DFT results

- a-In–Ga–Zn–O with cation ratio In:Ga:Zn = 5:1:3, metal with a share of the trapped electrons at an O vacancy holding one H (charge -1; with two electrons trapped on metals): r2SCAN ΔSCF (remark: not checked against measurements; a learned potential made the glass; most sites may ionize in a larger cell; most sites are probably less stable than at charge +1) Ga 2p binding energy shift scatter (1σ, 4 sites where the selected atom is Ga) 0.28 eV, In 3d binding energy shift scatter (1σ, 30 sites where the selected atom is In) 0.18 eV
- a-In–Ga–Zn–O with cation ratio In:Ga:Zn = 1:4:1, nearest metal to an H on metal at interstitial H (charge -1): HSE06 ΔSCF on r2SCAN geometries (remark: not checked against measurements; a learned potential made the glass; some sites include a lasting rearrangement of the glass; most sites probably have a lower form) Ga 2p binding energy shift scatter (1σ, 21 sites where the selected atom is Ga) 0.27 eV, In 3d binding energy shift scatter (1σ, 6 sites where the selected atom is In) 0.30 eV, Zn 2p binding energy shift scatter (1σ, 5 sites where the selected atom is Zn) 0.32 eV